{"compound": "Fe2Sb3", "space_group": "R-3c", "method": "BLYP", "density of states within about 0.2 eV of the Fermi level [states/eV per atom]": 0.717, "spin polarisation near the Fermi level [%]": -23.57, "largest spin moment on one atom [μB]": 0.635}
{"compound": "V7Co", "space_group": "I4/mmm", "method": "DFT (r2SCAN)", "density of states within about 0.2 eV of the Fermi level [states/eV per atom]": 0.866, "shear modulus (Hill average) [GPa]": 61.84, "Young's modulus (Hill average) [GPa]": 168.7, "elastic constant C11 [GPa]": 283.2, "elastic constant C12 [GPa]": 192.5, "elastic constant C13 [GPa]": 147.2}
{"compound": "Ta3Cu2", "space_group": "I4/mmm", "method": "rev-vdW-DF2", "density of states within about 0.2 eV of the Fermi level [states/eV per atom]": 0.569}
{"compound": "BaGe2", "space_group": "P-3m1", "method": "SG4", "density of states within about 0.2 eV of the Fermi level [states/eV per atom]": 0.186, "mean Fermi velocity [10⁵ m/s]": 4.539}